| Compound | Space group | System | Functional | Remark | Result |
|---|---|---|---|---|---|
| Ti4VCN4 | R3m, no. 160 | ε_biax = +1.5% in the (0001) plane, all other strains zero | LDA | - | density of states within about 0.2 eV of the Fermi level 0.450 states/eV per atom; energy relative to the unstrained cell 9.504 meV/atom; mean in-plane stress, positive in tension 10.81 GPa |
| SiSn | P3m1, no. 156 | - | rSCAN | - | density of states within about 0.2 eV of the Fermi level 0.148 states/eV per atom |
| NbP | Pnma, no. 62 | - | PBE | - | density of states within about 0.2 eV of the Fermi level 0.388 states/eV per atom |
| TmNi2B2C | I4/mmm, no. 139 | [001], [100] shear strain component = +4.5% | PBE | - | density of states within about 0.2 eV of the Fermi level 1.362 states/eV per atom; spin polarisation near the Fermi level -77.69 %; largest spin moment on one atom 1.422 μB; energy relative to the unstrained cell 4.229 meV/atom; shear stress 2.769 GPa |
| Ag4AsH | R-3m, no. 166 | - | PBEsol | - | density of states within about 0.2 eV of the Fermi level 0.343 states/eV per atom |
| Mg2Cu2S3Se | P3m1, no. 156 | - | PBE | - | density of states within about 0.2 eV of the Fermi level 0.607 states/eV per atom |
| PtNiGeSi | Pm, no. 6 | under 15 GPa pressure | PBE | - | density of states within about 0.2 eV of the Fermi level 0.328 states/eV per atom |
| TaMoS4 | P-6m2, no. 187 | (0001) in-plane biaxial strain of +1.5% | PBEsol+SOC | - | density of states within about 0.2 eV of the Fermi level 0.383 states/eV per atom |
| Pb2CGe | P-4m2, no. 115 | - | revPBE | - | density of states within about 0.2 eV of the Fermi level 0.375 states/eV per atom; mean Fermi velocity 4.052 10⁵ m/s |
| PtRu2CoSi4 | Pm | - | PBEsol | - | density of states within about 0.2 eV of the Fermi level 0.296 states/eV per atom; spin polarisation near the Fermi level -5.13 %; largest spin moment on one atom 0.224 μB |
| HfTi4N5 | I4/m | -4.5% biaxial strain in the (100) plane | PBEsol | - | density of states within about 0.2 eV of the Fermi level 0.395 states/eV per atom; energy relative to the unstrained cell 93.60 meV/atom; mean in-plane stress, positive in tension -36.28 GPa |
| Ba3CaN2O | P4/mmm, no. 123 | - | PBE | - | density of states within about 0.2 eV of the Fermi level 0.689 states/eV per atom |
| BiInSb2Te6 | Cm, no. 8 | - | PBE+D3(BJ) | doubtful | density of states within about 0.2 eV of the Fermi level 0.070 states/eV per atom |
| ScAg2 | I4/mmm, no. 139 | - | r²SCAN | - | density of states within about 0.2 eV of the Fermi level 0.377 states/eV per atom; mean Fermi velocity 5.491 10⁵ m/s |
| PtPdGe2 | P21/m, no. 11 | uniaxial strain ε = -1.5% along [010] | PBEsol | - | density of states within about 0.2 eV of the Fermi level 0.258 states/eV per atom; energy relative to the unstrained cell 1.066 meV/atom; uniaxial stress, positive in tension -1.378 GPa |
| BiSbO4 | P-4m2, no. 115 | under 5 GPa pressure | PBEsol | - | density of states within about 0.2 eV of the Fermi level 0.182 states/eV per atom |
| PbZn2PSb | P4mm, no. 99 | under 3 GPa pressure | r²SCAN | - | density of states within about 0.2 eV of the Fermi level 0.390 states/eV per atom |
| ZrPt2NiSi4 | Pm, no. 6 | uniaxial strain ε = +2.4% along [001] | PBEsol | - | density of states within about 0.2 eV of the Fermi level 0.554 states/eV per atom; energy relative to the unstrained cell 2.374 meV/atom; uniaxial stress, positive in tension 1.994 GPa |
| ScZrTaV | Pmm2, no. 25 | - | PW91 | - | density of states within about 0.2 eV of the Fermi level 1.050 states/eV per atom; mean Fermi velocity 3.180 10⁵ m/s |
| Hf2ZrRuN4 | Pmmm | - | r²SCAN | - | density of states within about 0.2 eV of the Fermi level 0.336 states/eV per atom |
| MgCNi3 | Pm-3m, no. 221 | under 12 GPa pressure | LDA (VWN) | - | density of states within about 0.2 eV of the Fermi level 0.842 states/eV per atom |
| CuIr | P-6m2, no. 187 | - | PBEsol | doubtful | density of states within about 0.2 eV of the Fermi level 1.224 states/eV per atom; Drude plasma energy (along c) 4.482 eV |
| ZrTi3Si3Ge | Pm, no. 6 | ε_biax = -4.5% in the (001) plane, all other strains zero | PBEsol | - | density of states within about 0.2 eV of the Fermi level 0.330 states/eV per atom; mean in-plane stress, positive in tension -20.17 GPa |
| NbGeCSi | P3m1 | on the lattice of TiGeCSi | vdW-DF-cx | - | density of states within about 0.2 eV of the Fermi level 0.331 states/eV per atom; mean Fermi velocity 6.077 10⁵ m/s |